{"compound": "SiO2 on Si(001) (model 3)", "system": "Si dangling bond (backed by three Si, a model of the Pb1 centre) with added F near the interface, 1.1 Å into the Si from interface 1", "method": "HSE06", "remark": "one site in one model; the site was built around H, so may be tight; a lower structure may be missing; not checked against measurements", "binding energy referenced to interstitial fluorine 8.1 Å inside the silicon (positive when bound, Fermi level at the silicon valence band edge) [eV]": 1.92, "binding energy with respect to the fluorine interstitial 8.1 Å deep in the silicon (positive when bound) for a Fermi level in the middle of the silicon band gap [eV]": 2.60, "binding energy Eb vs. F_i located 8.1 Å into the Si (EF at the Si CBM, positive = bound) [eV]": 2.68}